| compound | space group | method | lowest zone-center optical phonon frequency (negative if imaginary) [cm^-1] |
|---|---|---|---|
| BaAl2ZrO6 | I-42m | MACE-MPA-0+D3(BJ) (machine-learned potential) | -240.4 |
| CoCu | Pmmn | PET-OMat-S (machine-learned potential) | 131.3 |